HSE06 run on HfCu2In, (110)-oriented film, ≈9 Å thick, Cu → Co substitution at the outermost Cu sites (remark: doubtful: the result may owe much to the strain of another method's geometry) finished: work function Φ = 4.3 eV
optB86b-vdW run on Nb3In (No. 123), (110)-oriented surface, slab thickness = 9.6 Å finished: work function Φ = 4.8 eV
r2SCAN run on RhSn2 (I4/mcm), (101) surface, 10.6 Å film finished: work function Φ = 4.4 eV
HSE06 run on Y6In2N (No. 225), (111)-oriented surface, slab thickness = 5.5 Å finished: work function Φ = 3.8 eV
HSE06 run on AuCu2Zn, (110) film, about 9 Å thick ({101} on the underlying tetragonal axes) finished: work function Φ = 4.8 eV
LDA run on PdNi4, (110)-oriented film, ~8 Å slab cut parallel to {210} of the cubic parent structure, with Pt occupying the outermost Ni sites finished: work function Φ = 5.1 eV
PBEsol run on UCoP2 (P4/nmm), (100) surface, 5.5 Å film finished: work function Φ = 3.8 eV
HSE06 run on ScCoTiSi2 (No. 12), (010)-oriented surface, slab thickness = 3.9 Å finished: work function Φ = 4.2 eV